First-principles data

| compound | symmetry | system | method | surface energy [J/m2] |
|---|---|---|---|---|
| orthorhombic Nb2O5 | No. 59 | (1 1 0) slab | r²SCAN+rVV10 | 0.87 |
| monoclinic CoTe3 | No. 10 | (1 0 0) slab, nonmagnetic calculation | r²SCAN+rVV10 | 0.36 |